Crystal; Symmetry; Case; Method; Remark; Result
monoclinic HfTiZr2Si4O16; C2; neutral Si vacancy defect (site 1 of 3), 24 atoms per supercell, pure elements as reference; r2SCAN+D3(BJ)-ATM; -; E_form 13.85 eV
tetragonal BaSrHfZrO6; P4/nmm; -; PBEsol; doubtful: the cell and its end members may not have kept one structure; enthalpy of mixing ΔH_mix from the P4/mmm end members BaSrHf2O6 and BaSrZr2O6 -0.048 meV atom⁻¹
monoclinic TaNbP2; Pc; -; PBE; -; "average distance between Nb and its 6 nearest neighbours 2.543 Å; average distance between Ta and its 6 nearest neighbours 2.542 Å"
orthorhombic Ga4AlP5(100); Imm2; film 3.9 angstroms in thickness; PBE; -; electron affinity (EA) 3.69 eV
L12 Ni3Pd; -; -; PBEsol; -; "calculated density 10.16 g/cm^3; mean nearest-neighbor separation 2.536 Å; length of lattice vector a 3.587 Å; average distance between Ni and its 12 nearest neighbours 2.536 Å; average distance between Pd and its 12 nearest neighbours 2.536 Å"
double perovskite BYNO; -; -; r2SCAN; -; E_f -3.45 eV per atom
CsKCd2Cl6; Fm-3m; -; PBEsol; doubtful: the cell and its end members may not have kept one structure; enthalpy of mixing ΔH_mix from the Pm-3m end members CsCdCl3 and KCdCl3 0.654 meV atom⁻¹
hexagonal lanthana; P-3m1; neutral native La interstitial, O-rich case, periodic cell with 30 atoms; PBE; -; E_form 13.64 eV
trigonal MgZn2O3; P3m1; Cu substitutional on Zn (site 1 of 4), 1/12 substitution; PBE; -; "total spin moment m_s of the cell 1 μ_B; largest local magnetic moment (spin contribution) 0.574 μ_B"
trigonal HfZr2CN2; P3m1; neutral C vacancy defect, 24 atoms per supercell, pure elements as reference; PET-OMAD-S (machine-learned potential); -; E_form 1.87 eV
EuGe2-type calcium disilicide(11-20); -; film 7.8 angstroms in thickness; PBEsol; -; electronic density of states near the Fermi level (within about 0.2 eV) 0.339 states/eV per atom
nickel(111); -; film 5.9 angstroms in thickness; LDA; -; "electronic density of states near the Fermi level (within about 0.2 eV) 1.908 states/eV per atom; near-E_F spin polarization -81.69 %; largest local magnetic moment (spin contribution) 0.660 μ_B"
hexagonal GST124; -; neutral Sb antisite on the Te site (next to 3 Ge and 3 Te), 28 atoms per supercell, pure elements as reference; LDA; doubtful: it includes the strain energy of another functional's geometry; E_form 0.36 eV
SrMg2Bi2; P-3m1; (11-20) surface, 4.8 Å film; PBE; -; electron affinity (EA) 3.13 eV
trigonal Mn3TiNb2P6; P-31m; -; PBE; -; volume per atom 14.4 A^3/atom
khatyrkite (Al2Cu); -; (101)-oriented surface, film 3.8 angstroms in thickness; vdW-DF-cx; doubtful: it includes the strain energy of another functional's geometry; surface energy 1.60 J m⁻²
monoclinic TaNbC2; C2/m; -; PET-OMAD-S (machine-learned potential); -; volume per atom 11.0 A^3/atom
Bi2Sb2Se3Te3; Cm; -; PET-OMat-S+D3(BJ) (machine-learned potential); -; volume per atom 30.0 A^3/atom
monoclinic PtPdGeSi; P21/m; -; PBEsol; -; E_f -0.60 eV per atom
rutile-type vanadium(II) fluoride; -; neutral H at an interstitial site, 24 atoms/cell; PBE; -; "calculated largest eigenvalue gap in the neighborhood of the Fermi level 0.496 eV; calculated energy separation between the highest filled and lowest empty states 0.496 eV"
trigonal CdHgSSe; P3m1; -; PBE; -; "length of lattice vector a 4.307 Å; c-axis length 7.047 Å; calculated density 6.220 g/cm^3; mean nearest-neighbor separation 2.617 Å; shortest interatomic distance 2.596 Å"
orthorhombic La4CuNiO8; Cmmm; -; PBE+U; doubtful; "electronic density of states near the Fermi level (within about 0.4 eV) 0.168 states/eV per atom; near-E_F spin polarization -16.89 %; enthalpy of mixing ΔH_mix from the I4/mmm end members La2CuO4 and La2NiO4 -22.97 meV atom⁻¹"
L12 FePd3(111); -; film 6.6 angstroms in thickness; PBEsol; -; "electronic density of states near the Fermi level (within about 0.2 eV) 0.923 states/eV per atom; near-E_F spin polarization -45.45 %; largest local magnetic moment (spin contribution) 3.241 μ_B"
tetragonal ScTaMnCo; P4mm; -; PBEsol; -; "length of lattice vector a 3.050 Å; c-axis length 6.131 Å; calculated density 9.891 g/cm^3; mean nearest-neighbor separation 2.605 Å; shortest interatomic distance 2.550 Å"
orthorhombic TiNiSi2(100); Pmn21; film 5.7 angstroms in thickness; r2SCAN; doubtful: it includes the strain energy of another functional's geometry; surface energy 1.55 J m⁻²
orthorhombic Ti3CN2(001); Immm; film 18.0 angstroms in thickness; PBEsol; -; "mean nearest-neighbor separation 2.079 Å; slab thickness between the outermost nuclei 16.37 Å; shortest interatomic distance 2.007 Å"
cubic B4P3N; P-43m; -; PBE; -; "directionally averaged hole effective mass (harmonic mean) 0.280 m_0; Voigt–Reuss–Hill shear modulus 182.2 GPa; isotropic Young's modulus in the Voigt–Reuss–Hill (VRH) scheme 412.3 GPa; highest zone-center phonon frequency of the computed cell 861.4 cm^-1; enthalpy of mixing ΔH_mix from the F-43m end members BN and BP 341.8 meV atom⁻¹; Poisson's ratio (Voigt–Reuss–Hill average) 0.131"
trigonal kalsilite (KAlSiO4); -; Ba substitutional on K, 25% Ba doping; LAK; -; "calculated largest eigenvalue gap in the neighborhood of the Fermi level 4.235 eV; calculated energy separation between the highest filled and lowest empty states 0.000 eV"
MnCo3; Pm-3m; (111) surface, 7.9 Å film; PET-OMat-S (machine-learned potential); -; surface energy 2.33 J m⁻²
rock-salt lanthanum antimonide; Fm-3m; neutral Sb vacancy defect, 32 atoms/cell; PBEsol; -; electronic density of states near the Fermi level (within about 0.4 eV) 0.326 states/eV per atom
Bi5SbSeTe5; P3m1; neutral Te vacancy (site 1 of 5), 36-atom cell, from the pure elements; PBE+D3; doubtful: it includes the strain energy of another functional's geometry; E_form 1.56 eV
trigonal CdAl2HfO6; P-3m1; Cu substitutional on Cd, 1/4 substitution; MACE-MPA-0 (machine-learned potential); -; substitution energy E_sub 1.84 eV